Simulation summary

1. one Li atom on suspended single-layer 1H-MoTe₂ containing one Mo vacancy: HSE06+rVV10 on r²SCAN+rVV10 geometries (remark: not checked against measurements; a trap on the path costs more to leave; assumes that the spin changes freely; leaving the opening costs more) trans-sheet penetration energy barrier measured from the as-landed position 0.43 eV
2. substitutional nitrogen impurity (N_O) in amorphous InGaZnO₄ prepared by melt quenching at 3 K/ps, fourfold O site in the pristine host, with Zn at 1.98 Å and In at 2.15, 2.17 and 2.19 Å: DFT-HSE06 (remark: a learned potential made the glass; not checked against measurements, and a related check on crystals missed; one site in one model) transition level (+/-) above Ev 1.67 eV
3. [Zn(C₃H₂O₄)(H₂O)₄](aq), octahedral, singlet, ligand bound by 2 carboxyl O; ligand, in any protonation state: malonate: ωB97M-V/SMD//B3LYP-D4 with 12 explicit outer waters net IAO charge on the outer-sphere waters 0.15 e
4. Hf₀.₅Zr₀.₅O₂ in the tetragonal P42/nmc structure with Al replacing 6.25% of the cations, charge-balanced by vacancies on 1.56% of the O sites, epitaxial constraint: polar phase (001), biaxial strain -1%, orientation of lowest energy for this phase, 1 SQS, Hf₁₅Zr₁₅Al₂O₆₃: DFT-r2SCAN (remark: not checked against measurements; the tetragonal cell is distorted, and is tetragonal only on average) ⟨ε∞⟩ 4.76
5. 3C-silicon carbide (F-43m, no. 216), point defect Na(Si): DD-RSH-CAM PL FWHM (300 K, hole capture, initial charge -1) 0.40 eV
6. O vacancy in a stack of orthorhombic Hf0.5Zr0.5O2 between W(001) electrodes, in Hf₀.₅Zr₀.₅O₂ (orthorhombic), d = 6.8 Å from the outer electrode plane at interface 1, bonded neighbors 2 Hf + 1 Zr, 7.5x10^13 cm^-2: DFT-r2SCAN (remark: one site in one model; not checked against measurements) defect formation energy, EF set by the metal electrode, μ from the total energy of the O₂ molecule 6.53 eV, O scavenging energy with the electrode interior taking up this site's O interstitially (negative = energy gain) 6.14 eV, segregation energy of this site's O to the nearer interface (negative = segregation favored) 1.46 eV
7. an isolated pair of neutral Tc and Os atoms, lowest electronic state found, spin-unrestricted: scalar-relativistic MP2 (remark: less sure, as one determinant describes the pair poorly; unlike r2SCAN's) excess of α over β electrons at an interatomic distance of 1.8 Å 1
8. the gas-phase dissociation GaCl2(OtBu)⁺ → GaCl(OtBu) + Cl⁺: ωB97M-V//ωB97X-D3(BJ) (remark: not checked against measurements) energy change on dissociation at 0 K 7.70 eV
9. the aqueous cleavage of the Sn-O bond of Sn(OH)3-OSn(OH)3 (a cluster model of SnO2) by oxalic acid, 3 further explicit waters, etchant at 1 mol/L, a path on which the metal first binds the new group: ωB97M-V/SMD//B3LYP-D4 (remark: this method missed its lab check; no saddle was found, so a constrained structure stands in for it; includes the metal's uptake of water; the metal may hold too few waters; forms with a further bridge, which can be much lower, were left out) electronic energy of the fourth saddle point (Sn–O dissociation step) relative to the separated-reactant asymptote -185.9 kJ mol⁻¹
10. amorphous HfO₂ with 6.7 OH/nm², reaction [C5H7O2]* + HfI4 → I* + [C5H7O2]HfI3* at a full inhibitor layer of acetylacetone (enol) (bound by Hacac + OH* → C5H7O2* + H2O; 3.3 per nm²), less one molecule per cell,, 1.19 nm² surface unit cell, gas-phase pressure of 10 Pa: transition-state theory on HSE06-D3(BJ)//r²SCAN+rVV10 (remark: not checked against measurements; from a constrained structure, not a true saddle; one patch of a glass that a learned potential made; the constraint may raise the top; the product can fall back, so it assumes a further step that takes 1 s; with estimated vibrations) log10 of the net turnover frequency in s⁻¹ at 150 °C, neglecting competing reactions -21.1, log10 of the net turnover frequency in s⁻¹ at 250 °C, neglecting competing reactions -17.1, log10 of the net turnover frequency in s⁻¹ at 350 °C, neglecting competing reactions -14.3
11. model native oxide of Cu: Cu₂O(100), bridging OH coverage 5.6 per nm², reaction O-H* + Ru(PhEt)(Et-chd) → O-Ru(PhEt)(Et-chd·H)* (Ru(PhEt)(Et-chd) = (1-ethyl-1,4-cyclohexadiene)(ethylbenzene)ruthenium), 1.43 nm² of surface per supercell: rev-vdW-DF2//r²SCAN+rVV10 (remark: r2SCAN+rVV10 missed its lab check on barriers; a lower path may exist; crowded by its periodic images) transition-state energy relative to the adsorbed state 1.62 eV
12. gaseous Rh(MeCp)2⁺, singlet, cation of: bis(methylcyclopentadienyl)rhodium: ωB97X-D3(BJ) zero-point vibrational energy 6.218 eV
13. subsurface interstitial O under the Al-terminated θ-CuAl2(001) surface, 1.4 O atoms/nm², most stable site up to 2.15 Å deep: BEEF-vdW on rescaled rev-vdW-DF2 geometries (remark: the same calculation in rev-vdW-DF2 missed its lab check on pure metals) E_abs (O reference: H₂O(g) − H₂(g), exothermic if < 0) -1.14 eV, E_rel with respect to O_ads 0.88 eV
14. Si(111), with one F on each top Si atom, etch step (*Si)2SiF2 + F2(g) → (*Si)SiF3 + *SiF (F2 breaking the Si-Si back bond; once the site has reacted with 1 F2), 1.15 nm² cell: RPBE//r²SCAN+rVV10 (remark: not checked against measurements; an adsorbed atom ends beneath the surface; an adsorbed atom starts beneath the surface) E_rxn at the lowest-energy site found, separated reactants → product -6.45 eV
15. orthorhombic Li₂Ga (Cmcm, no. 63), DFT-r2SCAN optimised structure, c0 < a0 < b0: DFT-PBEsol specific Sharvin conductance, (001) plane 0.576 ×10¹⁵ S/m², specific Sharvin conductance, (100) plane 0.468 ×10¹⁵ S/m², specific Sharvin conductance, (010) plane 0.370 ×10¹⁵ S/m², specific Sharvin conductance, (110) plane 0.464 ×10¹⁵ S/m², specific Sharvin conductance, (101) plane 0.513 ×10¹⁵ S/m², specific Sharvin conductance, (011) plane 0.581 ×10¹⁵ S/m²
16. hexagonal hafnium (P6₃/mmc, no. 194), point defect Oᵢ, O absorbed from O₂ gas into its preferred site, coordinated to 6 Hf: PBEsol on rescaled r²SCAN geometries (remark: the same calculation in r2SCAN missed its lab check on heats of solution) solution energy E_sol excluding zero-point energy -5.69 eV, energy of solution corrected for zero-point vibrations using r2SCAN frequencies -5.66 eV